Task: estimate the hybrid DFT (HSE06) result for monoclinic Ag2ZnSiO4 in Pc, no. 7 (remark: without LO-TO splitting).
Answer: maximum zone-center phonon frequency (no LO-TO splitting) 931 cm⁻¹

Q: What does r²SCAN+rVV10 give for monoclinic Sb3O4Cl in P2/c, no. 13?
A: The elastic shear modulus is 20 GPa and the Young's modulus (Y) is 51 GPa.